DFT results

## B$_4$P$_3$N (Cm)
r2SCAN+rVV10 results
remark: doubtful: it includes the strain energy of another functional's geometry
enthalpy of mixing ΔH$_{mix}$ from the P63mc end members BN and BP: 375.4 meV per atom